First-principles data

an isolated pair of neutral Mn and As atoms, lowest electronic state found, head-on collision, by centre-of-mass energy
functional: scalar-relativistic CCSD(T)
remark: not checked against measurements
apsis of the collision at 1 eV: 1.889 Å
apsis of the collision at 3 eV: 1.744 Å
apsis of the collision at 10 eV: 1.517 Å
apsis of the collision at 300 eV: 0.782 Å
apsis of the collision at 1000 eV: 0.545 Å

an isolated pair of neutral Na and Ru atoms, lowest electronic state found, head-on collision, by centre-of-mass energy
functional: scalar-relativistic r²SCAN
remark: not checked against measurements
apsis of the collision at 1000 eV: 0.4926 Å
apsis of the collision at 3000 eV: 0.3241 Å

isolated Ir⁰–Bi⁰ atom pair, lowest electronic state found, head-on collision, vs. center-of-mass energy
functional: scalar-relativistic PBE0
remark: not checked against measurements
apsis of the collision at 300 eV: 1.056 Å
apsis of the collision at 1000 eV: 0.801 Å
apsis of the collision at 3000 eV: 0.601 Å

isolated Ne⁰–Mg⁰ atom pair, lowest electronic state found, head-on collision, vs. center-of-mass energy
functional: scalar-relativistic ωB97M-V
remark: not checked against measurements
apsis of the collision at 1000 eV: 0.3266 Å
apsis of the collision at 3000 eV: 0.1946 Å

isolated Ru⁰–Pd⁰ atom pair, lowest electronic state found, head-on collision, vs. center-of-mass energy
functional: scalar-relativistic Hartree-Fock
remark: not checked against measurements
apsis of the collision at 1000 eV: 0.694 Å
apsis of the collision at 3000 eV: 0.4949 Å

isolated Al⁰–Sb⁰ atom pair, lowest electronic state found, head-on collision, vs. center-of-mass energy
functional: scalar-relativistic PBE0
remark: not checked against measurements
apsis of the collision at 1000 eV: 0.541 Å

isolated V⁰–Pd⁰ atom pair, lowest electronic state found, head-on collision, vs. center-of-mass energy
functional: scalar-relativistic PBE0
remark: not checked against measurements
apsis of the collision at 1000 eV: 0.598 Å
apsis of the collision at 3000 eV: 0.414 Å

isolated Rb⁰–Au⁰ atom pair, lowest electronic state found, head-on collision, vs. center-of-mass energy
functional: scalar-relativistic MP2
remark: not checked against measurements
apsis of the collision at 1 eV: 2.046 Å
apsis of the collision at 3 eV: 1.930 Å
apsis of the collision at 10 eV: 1.717 Å
apsis of the collision at 30 eV: 1.476 Å
apsis of the collision at 100 eV: 1.199 Å
apsis of the collision at 300 eV: 0.958 Å

isolated Ru⁰–Lu⁰ atom pair, lowest electronic state found, head-on collision, vs. center-of-mass energy
functional: scalar-relativistic LDA
remark: not checked against measurements
apsis of the collision at 1000 eV: 0.704 Å
apsis of the collision at 3000 eV: 0.521 Å

isolated Se⁰–Mo⁰ atom pair, lowest electronic state found, head-on collision, vs. center-of-mass energy
functional: scalar-relativistic ωB97M-V
remark: not checked against measurements
apsis of the collision at 1 eV: 1.805 Å
apsis of the collision at 3 eV: 1.732 Å
apsis of the collision at 10 eV: 1.586 Å
apsis of the collision at 30 eV: 1.389 Å
apsis of the collision at 100 eV: 1.123 Å
apsis of the collision at 300 eV: 0.871 Å

isolated Na⁰–Ga⁰ atom pair, lowest electronic state found, head-on collision, vs. center-of-mass energy
functional: scalar-relativistic Hartree-Fock
remark: not checked against measurements
apsis of the collision at 1 eV: 2.209 Å
apsis of the collision at 3 eV: 1.873 Å
apsis of the collision at 10 eV: 1.451 Å
apsis of the collision at 30 eV: 1.142 Å
apsis of the collision at 100 eV: 0.879 Å
apsis of the collision at 300 eV: 0.658 Å

an isolated pair of neutral Li and Tl atoms, lowest electronic state found, head-on collision, by centre-of-mass energy
functional: scalar-relativistic Hartree-Fock
remark: not checked against measurements; lacks spin-orbit coupling, which matters here
apsis of the collision at 1 eV: 2.049 Å
apsis of the collision at 3 eV: 1.747 Å
apsis of the collision at 10 eV: 1.384 Å
apsis of the collision at 30 eV: 1.082 Å
apsis of the collision at 100 eV: 0.795 Å

isolated Zn⁰–Ru⁰ atom pair, lowest electronic state found, head-on collision, vs. center-of-mass energy
functional: scalar-relativistic Hartree-Fock
remark: not checked against measurements
apsis of the collision at 1 eV: 2.208 Å
apsis of the collision at 3 eV: 1.949 Å
apsis of the collision at 10 eV: 1.649 Å
apsis of the collision at 30 eV: 1.369 Å
apsis of the collision at 100 eV: 1.074 Å
apsis of the collision at 300 eV: 0.831 Å

isolated W⁰–Pb⁰ atom pair, lowest electronic state found, head-on collision, vs. center-of-mass energy
functional: scalar-relativistic PBE0
remark: not checked against measurements; lacks spin-orbit coupling, which matters here
apsis of the collision at 1 eV: 2.140 Å
apsis of the collision at 3 eV: 2.024 Å
apsis of the collision at 10 eV: 1.824 Å
apsis of the collision at 30 eV: 1.584 Å
apsis of the collision at 100 eV: 1.293 Å

isolated K⁰–Hg⁰ atom pair, lowest electronic state found, head-on collision, vs. center-of-mass energy
functional: scalar-relativistic LDA
remark: not checked against measurements
apsis of the collision at 1 eV: 2.434 Å
apsis of the collision at 3 eV: 2.131 Å
apsis of the collision at 10 eV: 1.753 Å
apsis of the collision at 30 eV: 1.436 Å
apsis of the collision at 100 eV: 1.122 Å
apsis of the collision at 300 eV: 0.868 Å

an isolated pair of neutral Mg and Ca atoms, lowest electronic state found, head-on collision, by centre-of-mass energy
functional: scalar-relativistic CCSD(T)
remark: not checked against measurements; less sure, as one determinant describes the pair poorly
apsis of the collision at 1 eV: 2.720 Å
apsis of the collision at 3 eV: 2.262 Å
apsis of the collision at 10 eV: 1.642 Å